Simulation summary

According to r2SCAN+rVV10, BaSrOTe (space group P4/nmm) has an electron occupation of the 5p subshell per tellurium atom of 5.3 and a DOS-weighted average of E − E_VBM over occupied Te 5p states of -0.98 eV.
At the r2SCAN level, Sr2Rh4Bi3 (space group Cmce) shows a DOS at EF with SOC of 0.63 per eV per atom.
At the r2SCAN level, Ni3Zn2As (space group R-3m) shows a shear modulus G of 56.1 GPa, a Young's modulus of elasticity of 150 GPa, a transverse contraction ratio of 0.34, a calculated density of 8.41 g cm⁻³, a bulk modulus of elasticity of 154 GPa and an AU of 0.70.
At the r2SCAN level, LaPd5Ag2 (space group I4/mmm) shows an ε2^inter(3 eV) of 12 and an ε2^inter(5 eV) of 7.8.
At the r2SCAN level, SrAg2Ga (space group P63/mmc) shows an unscreened plasma frequency of 5.85 eV, a root-mean-square Fermi velocity of 8.41 ×10⁵ m/s, an interconnect figure of merit ρλ of 13.0 ×10⁻¹⁶ Ω m², a min. plasma freq. of 3.05 eV, a maximum Drude plasma frequency of 6.84 eV and a resistivity scaling figure of merit ρλ for the best axis of 9.99 ×10⁻¹⁶ Ω m².
At the r2SCAN level, Sr2Mg2In3 (space group Cmcm) shows an optical reflectivity R at 450 nm of 57 %, an optical reflectivity R at 550 nm of 64 %, an optical reflectivity R at 633 nm of 59 % and an optical reflectivity R at 650 nm of 57 %.
According to r2SCAN, Ti2Ta6V (space group C2/m) has a cell volume per atom of 17.5 A^3/atom.
According to r2SCAN, Y2MgRu2 (space group P4/mbm) has a Bader volume averaged over Y sites of 16.3 Å^3, a Bader volume averaged over Mg sites of 7.9 Å^3 and a Bader volume averaged over Ru sites of 32.4 Å^3.
According to r2SCAN with spin–orbit coupling, BiTiSbO6 (space group P312) has a VB spin splitting of 0.00 meV, a spin splitting of the conduction band of 47 meV and a spin-splitting parameter α of the conduction band of 0.54 eV Å.
According to r2SCAN, CaLaPd5Ge2 (space group P4/mmm) has a mean interband ε″ (800–2500 nm) of 32.
According to r2SCAN, 10M martensite Ni2MnGa (space group C2/m) has a saturation magnetic polarisation Js of 1.12 T and a spin polarization at EF of 13 %. When Ni2MnGa (Heusler, Fm-3m) is measured, the saturation magnetisation is 0.603 T (290 K).
At the r2SCAN level, Mo3Rh2N (space group P4132) shows a Vzz(N) of 0.49 ×10²¹ V/m², a η of the EFG at N of 0.00, a N NQCC (absolute value) of 0.242 MHz and a highest NQR transition frequency for N of 0.181 MHz.